1. Ca2ZrPbO6 (space group P4/mmm): PBE mean electron mass 0.31 m_e
2. LiNbO3-type MnTiO<sub>3</sub>, (0001)-plane biaxial strain: +1.5%: PBE (remark: doubtful) mean electron mass 2.46 m_e